Simulation summary

With DFT (LDA), we obtain for orthorhombic Ti₂PbSrO₆ (Pmm2) (+4.5% [001]/[100] shear strain) (remark: doubtful) an electron effective mass of 0.72 m_e.
Calculations on KGeI3 (Pm-3m) with PBEsol+D3 yield an electron effective mass of 0.07 m_e.
Measurements on GaP (F-43m) find an electron mass of 0.25 m_e (n-type, cyclotron mass, B along [100], pulsed-field cyclotron resonance). Calculations on cubic GaP (+3% [110]/[001] shear strain) with PBE+D3(BJ) (remark: doubtful) yield an electron effective mass of 0.19 m_e.
With LAK, we obtain for monoclinic ordered KSn₀.₅Ge₀.₅Cl₃ (Pm) (+1.5% equibiaxial strain in (100), other strain components zero) an electron effective mass of 2.15 m_e.
Calculations on rhombohedral ordered LiTa₀.₅Nb₀.₅O₃ (R3̄) (+1% [112̄0] uniaxial strain) with revPBE (remark: doubtful) yield an electron effective mass of 0.61 m_e.
With PBE+rVV10L, we obtain for trigonal ordered W₀.₅Mo₀.₅SeTe (P3m1) an electron effective mass of 0.45 m_e.
With DFT (LDA), we obtain for trigonal Ta₂SrBa₃O₉ (P3̄m1) (biaxial ε∥ = -3%, (0001) plane) an electron effective mass of 0.59 m_e.
With PBE+U, we obtain for tetragonal ZrO₂ an electron effective mass of 0.80 m_e.
Calculations on tetragonal Al₂LuLaO₆ (I4̄2m) with DFT (PBE) yield an electron effective mass of 0.76 m_e.
Calculations on a two-dimensional (2D) nanosheet of ordered W₀.₅Mo₀.₅O₃ (uniaxially strained by +1% along a shortest lattice vector) with rev-vdW-DF2 yield an electron effective mass of 0.46 m_e.
Calculations on tetragonal Li₃AgH₈N₄ (I4̄) (biaxial ε∥ = -3%, (001) plane) with revPBE yield an electron effective mass of 0.54 m_e.
With DFT (PBE), we obtain for tetragonal Re₂AuAgO₈ (I4̄) an electron effective mass of 0.83 m_e.